Computed values

DFT-LDA gives a neutral O interstitial (Oᵢ) in Cd₃Se₇Zn₄ (No. 146) (28-site supercell) a computed widest gap near the Fermi level of 0.681 eV and a computed gap between filled and empty levels of 0.681 eV.

hybrid DFT (HSE06) predicts that S substituting for Br (4-fold site) in CsPbBr3 (Cmcm) (1 in 18) has a computed widest gap near the Fermi level of 2.685 eV and a computed gap between filled and empty levels of 0.000 eV.

GW (G₀W₀@r2SCAN) gives K2ZnF4 (I4/mmm) a computed widest gap near the Fermi level of 8.556 eV and a computed gap between filled and empty levels of 8.556 eV.

DFT (PBEsol) predicts that a Mg-for-Zn substitution (Mg_Zn) in Au₂F₈Zn (No. 14) (1 of 4 replaced) has a computed widest gap near the Fermi level of 1.898 eV and a computed gap between filled and empty levels of 1.898 eV.

DD-RSH-CAM gives a neutral missing Te atom (v_Te) (next to 3 Mo) in Mo₃Se₄Te₄W (No. 25) (24-site supercell) a computed widest gap near the Fermi level of 0.365 eV and a computed gap between filled and empty levels of 0.365 eV.

DFT (PBEsol) gives a neutral Mo-on-vanadium antisite (Mo_V) in F₆MoV (No. 148) (32-site supercell) (remark: doubtful: two programs disagree under PBEsol) a computed widest gap near the Fermi level of 0.510 eV.

hybrid DFT (HSE06) predicts that Mg2Ni3O8 (C2/m) has a computed widest gap near the Fermi level of 2.708 eV and a computed gap between filled and empty levels of 2.708 eV.

HSE12s predicts that 6H-ZnS (P63mc) has a computed widest gap near the Fermi level of 3.474 eV and a computed gap between filled and empty levels of 3.474 eV. Measurements on it find a band gap of 3.84 eV (6H).